Computed values

LiLaIn6 (space group P4/mmm), +3% uniaxial strain along [110], other dimensions held by MACE-MPA-0 (machine-learned potential) (remark: without LO-TO splitting) → top zone-centre optical mode 209 cm-1